Simulation summary

DFT-PBEsol predicts that the (100) face of tetragonal CoPdNi<sub>2</sub> intermetallic (space group I-4m2) (8.9 Å film) has a workfunction of 4.97 eV.
r²SCAN+rVV10 predicts that a neutral N vacancy (VN) in tetragonal YInAl<sub>2</sub>N<sub>4</sub> (yttrium indium aluminum nitride) (space group I-4) (40-atom cell) has a theoretical largest gap near E<sub>F</sub> of 1.160 eV and a theoretical HOMO-LUMO gap of 0.486 eV.